DFT results

| Compound | Functional | Atomic volume [Å^3/atom] |
|---|---|---|
| hexagonal RuHfP | GGA-PBE | 15.1 |